HSE06-D3(BJ)//r2SCAN+rVV10 run on β-Si3N4(0001) with 6.0 NH2 and 6.0 NH per nm², etch step (*N)2(*NH)Si(NH2) + HF(g) + MeOH(g) → (*N)2(*NH)SiF + CH3OH(g) + NH3(g) (HF replacing NH2, with MeOH as the proton's relay), 1.50 nm² cell (remark: r2SCAN+rVV10 missed its lab check on barriers; other bonds change too) finished: ΔE‡ relative to the adsorbed state = 1.27 eV
RPBE//r2SCAN+rVV10 run on otherwise H-covered Ge(001) with a (2×1) reconstruction, reaction GeH2* → Ge* + H2(g) (elimination from an adsorbed fragment; the group's H leaves with one of its own H atoms) bridging neighbouring atoms of two dimers in one row (Ge and Ge), periodic surface cell, 2.56 nm² (remark: not checked against measurements) finished: barrier height = 1.47 eV, reverse barrier from the adsorbed products = 1.19 eV
rev-vdW-DF2//r2SCAN+rVV10 run on α-cristobalite SiO2(101) with 4.9 single silanols per nm², reaction O-Mg(EtCp)* + O3 → O-Mg(EtCpO3)* (oxidant's insertion; following O-H* + Mg(EtCp)2 → O-Mg(EtCp)* + EtCpH; the grafted Mg is bonded to one O and one OH of the surface), 1.63 nm² cell (remark: not checked against measurements; one determinant describes ozone poorly) finished: transition-state energy relative to the adsorbed state = 0.41 eV, ΔE‡ measured from the infinitely separated reactants = -0.16 eV, reverse activation energy = 0.92 eV
RPBE//r2SCAN+rVV10 run on Si(111) with a full layer of F, one on each top Si atom, etch step (*Si)SiF3 + Br(g) → *Si• + SiBrF3(g) (Br• breaking the last Si-Si back bond; once the site has reacted with 2 F2), 1.15 nm^2 surface supercell (remark: r2SCAN+rVV10 missed its lab check on barriers; an adsorbed atom starts beneath the surface; semilocal DFT tends to lower or remove radicals' barriers) finished: ΔE‡ relative to the adsorbed state = 0.40 eV, reverse barrier from the adsorbed products = 3.02 eV, overall energy barrier, desorption included (largest energy rise from any state to any later state) = 0.46 eV